Calculated properties

Compound  Space group  Functional  Computed smallest valence-to-conduction band gap at the same k-point [eV]
O10Ta3V  Amm2  PBE  1.938